Simulation summary

| Formula | System | Theory | Remark | Effective piezoelectric coefficient d33,f of a clamped film along the film normal [pm/V] |
|---|---|---|---|---|
| polar orthorhombic (Pca21) HfO2 with Y on 6.25% of the cation sites and Ta on 6.25% of the cation sites | (001) film at 0% biaxial strain, one quasi-random Hf28Y2Ta2O64 cell, single domain, axis 1 the long one and 3 along the polarization as counted from fluorite | DFT-LDA | not checked against measurements | -3.84 |
| polar orthorhombic (Pca21) Hf0.5Zr0.5O2 | film orientation (001), biaxial strain 0%, alloy model: one Hf16Zr16O64 SQS, domain state: single, tensor axes: 1 = long axis, 3 = P direction from the fluorite reference | GGA-PBEsol | not checked against measurements | -3.83 |